Compound	Symmetry	System	Functional	Remark	Result	experimental value
N<sub>2</sub>O<sub>3</sub>Zr<sub>3</sub>	Cmcm	-	r2SCAN	-	ΔH<sub>f</sub> -2.9 eV per atom	-
S<sub>2</sub>Se<sub>3</sub>Y<sub>4</sub>	C2/m	-	PBEsol	-	crystallographic density D<sub>x</sub> 4.92 g/cc; energy relative to competing phases 37 meV atom⁻¹; DOS at the Fermi level 0.35 per eV per atom	-
BaPr2NiO5	Immm	-	r2SCAN+U+rVV10	-	ΔH<sub>f</sub> -3.0 eV per atom	-
silica (SiO<sub>2</sub>)	I-42d	sodium interstitial	r2SCAN	may include the filling of a band	single-atom sodium binding energy in the host -1.48 eV; voltage for inserting one sodium atom -1.48 V	-
GaLa<sub>5</sub>Sn<sub>2</sub>	I4/mcm	-	r2SCAN+rVV10	the magnetic order is undecided	net magnetization 0.3 μB per atom	-
Co<sub>4</sub>GeMn<sub>3</sub>	Im-3m	neutral cobalt-site vacancy, Co-rich	r2SCAN	-	defect formation enthalpy ΔH<sub>f</sub> 2.1 eV	-
Zr5N2	C2/c	-	PBEsol	-	cell volume per atom 17 A^3/atom	-
AlGa<sub>2</sub>Te<sub>3</sub>	C2/m	-	r2SCAN+rVV10	-	cell volume per atom 31 A^3/atom	-
TaRuB	Pmma	-	r2SCAN+rVV10	-	net magnetization 0.0 μB per atom	-
potassium selenate (K<sub>2</sub>SeO<sub>4</sub>)	Pnma	-	r2SCAN+rVV10	-	ΔH<sub>f</sub> -1.6 eV per atom	formation enthalpy -1110 kJ/mol (298 K)
Bi<sub>3</sub>InS<sub>6</sub>	R3m	-	rev-vdW-DF2	-	ΔH<sub>f</sub> -0.4 eV per atom	-
Cs<sub>2</sub>Cu<sub>2</sub>S<sub>4</sub>Th	C2/m	-	r2SCAN	-	ΔH<sub>f</sub> -1.4 eV per atom	-
CuGePSe	Pca2<sub>1</sub>	-	r2SCAN	-	ΔH<sub>f</sub> -0.2 eV per atom	-
BaLu<sub>2</sub>O<sub>5</sub>Zn	Pnma	-	r2SCAN	-	crystallographic density D<sub>x</sub> 8.80 g/cc; energy relative to competing phases 7 meV atom⁻¹; cohesive energy 6.07 eV per atom	-
iridium monoboride (IrB)	P-6m2	(10-10) slab	PBEsol	-	surface formation energy 2.2 J m-2	-
TlLaP2S6	P21/c	-	HSE06	-	computed E<sub>g</sub>^dir 3.65 eV; computed band gap in the presence of spin-orbit coupling 3.53 eV	-
AsBePSi	Cc	germanium incorporated on the phosphorus sublattice	r2SCAN, against HSE06's band edges	-	acceptor energy level E<sub>A</sub> measured from the top of the valence band 0.61 eV; deepest defect transition level, from the nearer of the VBM and CBM 0.61 eV	-
BaO<sub>3</sub>Sr<sub>2</sub>	P-3m1	(10-12) slab	r2SCAN	-	surface formation energy 0.5 J m-2	-
Hf4TaC5	R-3m	-	r2SCAN	-	modulus of elasticity in shear 209 GPa; tensile modulus 497 GPa	-
BiLiSn<sub>3</sub>Te<sub>5</sub>	R3m	(11-20) slab	r2SCAN+rVV10	a learned potential puts a cut that couldn't be used 0.16 J/m² lower	χ (semilocal DFT) 4.04 eV; ionization potential (semilocal DFT) 4.39 eV	-
Co<sub>3</sub>Fe<sub>2</sub>Si	P-3m1	-	r2SCAN	-	mean surface energy of the equilibrium morphology 2.52 J m-2; flatness of the Wulff polyhedron 1.02; elongation of the Wulff shape 1; Wulff shape sphericity Ψ 0.94; formation energy of a 5 nm nanoparticle -0.112 eV per atom	-
AlBO<sub>4</sub>Sn	Pnma	face: (1 0 1)	a search for surface states (r2SCAN)	may differ on a face or cut of like energy	computed total extent of surface states into the band gap 0.60 eV; computed energy by which filled surface states extend into the bandgap 0.02 eV; computed extent of unoccupied surface states into the band gap 0.57 eV	-
nickel(II) telluride (NiTe)	R-3m	(0001) slab	RPA, on RPBE's structures	-	ΔE<sub>ads</sub> of OH at the RPA level 1.23 eV	-
La(HCO2)3	R3m	-	r2SCAN	-	modulus of elasticity in shear 28 GPa; tensile modulus 74 GPa	-
MoNb<sub>2</sub>O<sub>6</sub>	P2<sub>1</sub>/c	-	r2SCAN+rVV10	-	modulus of elasticity in shear 97 GPa; tensile modulus 259 GPa	-
2H-WS2	P63/mmc	Cl on S's site	derived from HSE06, and from the study of a defect (r2SCAN+rVV10, against HSE06's band edges)	-	formation energy of the ionised chlorine dopant for a Fermi level at the conduction band edge 2.05 eV	-
Mg2Si2As3P	C2	-	G₀W₀@r2SCAN (with r2SCAN's spin-orbit coupling added)	-	computed E<sub>g</sub>^dir (G0W0+SOC) 2.09 eV; computed E<sub>g</sub>,dir − E<sub>g</sub> (G0W0+SOC) 0.00 eV	-
AsNdOZn	P4/nmm	-	the study of doping limits (r2SCAN, against HSE06's band edges)	-	depth of the n-type pinning level below the bottom of the conduction band 0.54 eV; E<sub>pin</sub>(p-type) − E<sub>VBM</sub> -0.80 eV	-
AlMnY	Imma	-	r2SCAN+rVV10	-	ΔH<sub>f</sub> -0.4 eV per atom	-
CuPd<sub>2</sub>Ta	Pmmn	-	r2SCAN	-	modulus of elasticity in shear 74 GPa; tensile modulus 198 GPa	-
LaNiO<sub>6</sub>SrTa	Cm	-	a search for hops corrected in HSE06 (with a learned potential, which alone relaxed some or all structures)	here with no correction for the supercell's size	O vacancy migration barrier along the lowest-energy path (HSE06) 0.78 eV	-
W<sub>2</sub>Zr	Fd-3m	-	r2SCAN+rVV10	-	crystallographic density D<sub>x</sub> 13.82 g/cc; energy relative to competing phases -122 meV atom⁻¹; cohesive energy 7.71 eV per atom; DOS at the Fermi level 0.39 per eV per atom	density 14.31 g/cm³ (Cu2Mg type)